{"formula": "VMo₂", "sg": "I4/mmm", "xc": "GGA-PBEsol", "ΔEf [eV atom⁻¹]": -0.13}